Simulation summary

Calculations on MoSSe (space group Pnnm) with r2SCAN+D3(BJ) yield a photon energy at which the absorption coefficient reaches 10 μm⁻¹ of 1.780 eV, a R at 589 nm of 41.20 %, a n at 589 nm of 4.536, an extinction coefficient at 589 nm of 0.458, a n at 193 nm of 1.524 and an extinction coefficient at 193 nm of 2.387.

Calculations on Cd2TaNbO7 (space group Cm) with r2SCAN yield a photon energy at which the absorption coefficient reaches 10 μm⁻¹ of 4.228 eV, a R at 589 nm of 11.77 %, a n at 589 nm of 2.045, an extinction coefficient at 589 nm of 0.000, a n at 193 nm of 2.228 and an extinction coefficient at 193 nm of 0.793.

Calculations on RbAlSe2 (space group C2/c) with WC yield a photon energy at which the absorption coefficient reaches 10 μm⁻¹ of 3.749 eV, a R at 589 nm of 15.07 %, a n at 589 nm of 2.269, an extinction coefficient at 589 nm of 0.000, a n at 193 nm of 2.098 and an extinction coefficient at 193 nm of 1.783.

Calculations on alpha-cristobalite SiO2 (space group P41212) with r2SCAN yield a photon energy at which the absorption coefficient reaches 10 μm⁻¹ of 8.461 eV, a R at 589 nm of 3.804 %, a n at 589 nm of 1.485, an extinction coefficient at 589 nm of 0.000, a n at 193 nm of 1.603 and an extinction coefficient at 193 nm of 0.000. In the lab, it shows a refractive index of 1.48 (cristobalite, average index).

Calculations on SrNi2F6 (space group C2/m) with HSE06 yield a photon energy at which the absorption coefficient reaches 10 μm⁻¹ of 9.318 eV, a R at 589 nm of 3.050 %, a n at 589 nm of 1.423, an extinction coefficient at 589 nm of 0.000, a n at 193 nm of 1.534 and an extinction coefficient at 193 nm of 0.019.

Calculations on Cs3KH4S2Se2 (space group P1) with r2SCAN yield a photon energy at which the absorption coefficient reaches 10 μm⁻¹ of 4.231 eV, a R at 589 nm of 8.148 %, a n at 589 nm of 1.799, an extinction coefficient at 589 nm of 0.000, a n at 193 nm of 1.880 and an extinction coefficient at 193 nm of 0.530.

Calculations on Mg3SnSSe3 (space group Cm) with r2SCAN yield a photon energy at which the absorption coefficient reaches 10 μm⁻¹ of 2.427 eV, a R at 589 nm of 30.92 %, a n at 589 nm of 3.505, an extinction coefficient at 589 nm of 0.009, a n at 193 nm of 1.809 and an extinction coefficient at 193 nm of 1.815.

Calculations on In3Ga3PAs5 (space group R3) with HSE06 yield a photon energy at which the absorption coefficient reaches 10 μm⁻¹ of 2.446 eV, a R at 589 nm of 30.95 %, a n at 589 nm of 3.490, an extinction coefficient at 589 nm of 0.239, a n at 193 nm of 1.697 and an extinction coefficient at 193 nm of 2.795.

With TPSS, we obtain for Ag4B4TeSSe6 (space group P1) a photon energy at which the absorption coefficient reaches 10 μm⁻¹ of 2.439 eV, a R at 589 nm of 32.60 %, a n at 589 nm of 3.659, an extinction coefficient at 589 nm of 0.093, a n at 193 nm of 2.041 and an extinction coefficient at 193 nm of 1.967.

Calculations on Sn4Hg2Se3Te3 (space group Pm) with PBE0-1/3 yield a photon energy at which the absorption coefficient reaches 10 μm⁻¹ of 2.169 eV, a R at 589 nm of 46.25 %, a n at 589 nm of 5.237, an extinction coefficient at 589 nm of 0.272, a n at 193 nm of 1.181 and an extinction coefficient at 193 nm of 2.012.

Calculations on CsKS (space group Pnma) with WC yield a photon energy at which the absorption coefficient reaches 10 μm⁻¹ of 3.424 eV, a R at 589 nm of 14.33 %, a n at 589 nm of 2.218, an extinction coefficient at 589 nm of 0.000, a n at 193 nm of 1.285 and an extinction coefficient at 193 nm of 1.141.

With r2SCAN-L, we obtain for Sr2SnPbH12 (space group R-3) a photon energy at which the absorption coefficient reaches 10 μm⁻¹ of 2.341 eV, a R at 589 nm of 24.07 %, a n at 589 nm of 2.902, an extinction coefficient at 589 nm of 0.249, a n at 193 nm of 1.711 and an extinction coefficient at 193 nm of 1.585.

With DSH, we obtain for In4Sn3O12 (space group P1) a photon energy at which the absorption coefficient reaches 10 μm⁻¹ of 4.695 eV, a R at 589 nm of 10.16 %, a n at 589 nm of 1.936, an extinction coefficient at 589 nm of 0.000, a n at 193 nm of 2.124 and an extinction coefficient at 193 nm of 0.395.

With r2SCAN, we obtain for Sn11Si (space group C2) a photon energy at which the absorption coefficient reaches 10 μm⁻¹ of 0.895 eV, a R at 589 nm of 64.08 %, a n at 589 nm of 4.784, an extinction coefficient at 589 nm of 4.452, a n at 193 nm of 0.616 and an extinction coefficient at 193 nm of 2.161.

Calculations on BaTaNO2 (space group Imma) with PBEsol yield a photon energy at which the absorption coefficient reaches 10 μm⁻¹ of 1.846 eV, a R at 589 nm of 26.11 %, a n at 589 nm of 2.955, an extinction coefficient at 589 nm of 0.596, a n at 193 nm of 1.946 and an extinction coefficient at 193 nm of 0.930.

Calculations on BeHgPb2S4 (space group P-42m) with HSE06 yield a photon energy at which the absorption coefficient reaches 10 μm⁻¹ of 2.180 eV, a R at 589 nm of 30.77 %, a n at 589 nm of 3.457, an extinction coefficient at 589 nm of 0.330, a n at 193 nm of 1.543 and an extinction coefficient at 193 nm of 2.022.

Calculations on Al2Ga4AsP5 (space group P1) with HSE06 yield a photon energy at which the absorption coefficient reaches 10 μm⁻¹ of 3.440 eV, a R at 589 nm of 26.85 %, a n at 589 nm of 3.151, an extinction coefficient at 589 nm of 0.000, a n at 193 nm of 2.041 and an extinction coefficient at 193 nm of 3.112.

With HSE06, we obtain for cubic pyrochlore Sc2Ge2O7 a photon energy at which the absorption coefficient reaches 10 μm⁻¹ of 6.332 eV, a R at 589 nm of 11.10 %, a n at 589 nm of 1.999, an extinction coefficient at 589 nm of 0.000, a n at 193 nm of 2.672 and an extinction coefficient at 193 nm of 0.175. When Sc2Ge2O7 (C2/m) is measured, the refractive index is 1.847.

With r2SCAN, we obtain for CdZn4O5 (space group I-4) a photon energy at which the absorption coefficient reaches 10 μm⁻¹ of 2.599 eV, a R at 589 nm of 13.00 %, a n at 589 nm of 2.044, a n at 193 nm of 1.970 and an extinction coefficient at 193 nm of 0.500.

With PBEsol, we obtain for Mg8N4H3F (space group R-3m) a photon energy at which the absorption coefficient reaches 10 μm⁻¹ of 3.020 eV, a R at 589 nm of 18.89 %, a n at 589 nm of 2.533, an extinction coefficient at 589 nm of 0.102, a n at 193 nm of 1.841 and an extinction coefficient at 193 nm of 1.570.

With evGW0@r2SCAN, we obtain for MgAs2P2 (space group P2_1/c) a photon energy at which the absorption coefficient reaches 10 μm⁻¹ of 2.360 eV, a R at 589 nm of 32.28 %, a n at 589 nm of 3.615, an extinction coefficient at 589 nm of 0.236, a n at 193 nm of 2.206 and an extinction coefficient at 193 nm of 2.666.

Calculations on Ga2Al2BP5 (space group Cm) with HSE06 yield a photon energy at which the absorption coefficient reaches 10 μm⁻¹ of 3.926 eV, a R at 589 nm of 26.12 %, a n at 589 nm of 3.091, an extinction coefficient at 589 nm of 0.003, a n at 193 nm of 2.253 and an extinction coefficient at 193 nm of 3.251.

With HSE06, we obtain for Cs2Li2TiSe4 (space group C222) a photon energy at which the absorption coefficient reaches 10 μm⁻¹ of 3.536 eV, a R at 589 nm of 13.75 %, a n at 589 nm of 2.179, an extinction coefficient at 589 nm of 0.000, a n at 193 nm of 2.264 and an extinction coefficient at 193 nm of 1.346.

Calculations on Mg2Ga4SnGeN8 (space group Amm2) with PBEsol yield a photon energy at which the absorption coefficient reaches 10 μm⁻¹ of 2.979 eV, a R at 589 nm of 20.41 %, a n at 589 nm of 2.622, an extinction coefficient at 589 nm of 0.245, a n at 193 nm of 2.452 and an extinction coefficient at 193 nm of 1.382.